## Si0.5Ge0.5(100)-(2×1):H surface with one H bonded to each dimer atom, recoil ejection of SiH from the surface, kick 25° from the outward normal at a random open azimuth to the group SiH as a whole, which has 3 Si-Ge bonds to the surface and whose Si lies 1.47 Å below the highest atom, 1.22 nm² cell at 0 K
r²SCAN molecular dynamics results
remark: not checked against measurements
outward kinetic energy left to the SiH once it has escaped (estimated after a recoil of 8.095 eV): 0.08 eV
outward kinetic energy left to the SiH once it has escaped (estimated after a recoil of 8.54 eV): 0.42 eV
outward kinetic energy left to the SiH once it has escaped (estimated after a recoil of 10.4 eV): 2.15 eV